Calculations on Sr2RuTiO6 (P4/mmm) (under an applied pressure of 8 GPa) with r2SCAN (remark: doubtful) yield a magnetic moment of 0.20 Bohr magnetons per atom. With PBEsol, we obtain for wurtzite aluminium nitride (P63mc) a lowest optical-branch frequency at the BZ center (negative for an imaginary mode) of 233.3 cm⁻¹. With PBE, we obtain for Ba2SnTiO6 (P4/mmm) (at 4 GPa) a length of lattice vector a of 4.084 angstrom, a cell length c of 8.129 angstrom, a calculated density of 6.581 g/cc, an average distance from each atom to its closest neighbor of 2.175 angstrom, a minimum distance from O to its nearest neighbors of 1.955 angstrom and a maximum first-shell O–neighbour separation r_max of 2.109 angstrom. Calculations on HfTi2Ni2Si3 (Pm) with PET-OMat-S (machine-learned potential) yield a formation energy per atom of -0.48 eV per atom.